When atomic nitrogen bound to Mo(110) in the presence of 2.3 preadsorbed Cp ligands per nm² (A = 1.75 nm²) is calculated with optB88-vdW//rev-vdW-DF2 (remark: the same calculation in rev-vdW-DF2 missed its lab check on clean surfaces; the clean surface's cell may differ in width), the change in E<sub>ads</sub> with respect to the pristine surface (positive = less strongly bound) is -0.17 eV. When Ru(acac)2(CO)2 adsorbed on Ru(10-15) precovered with 4.1 CH3 per nm² (1.69 nm² cell, acac: acetylacetonate) is calculated with r²SCAN+rVV10//rev-vdW-DF2 (remark: the same calculation in rev-vdW-DF2 missed its lab check on clean surfaces; an adsorbed state may be short-lived), the change in E<sub>ads</sub> with respect to the pristine surface (positive = less strongly bound) is 1.04 eV.